Computed values

| compound | space group | system | functional | remark | result |
|---|---|---|---|---|---|
| GaInPSb | R3m | +0.75% (0001) biaxial strain | PBEsol | without LO-TO splitting | highest phonon wavenumber at q = 0 (without LO–TO splitting) 328 cm^-1 |
| CoPt$_2$TiSi$_4$ | Pm | - | MACE-MPA-0 (machine-learned potential) | - | volume 14.5 Å³/atom |